DFT results

In3AgLa2 in P3m1, No. 156 (under 1.5 GPa) was studied in MS1 (remark: doubtful: the cell isn't fully relaxed), where its theoretical band gap equals 0.00 eV.

Within PBE0, scheelite WSrO4 in I41/a, No. 88 is found to have a theoretical smallest direct gap of 6.667 eV.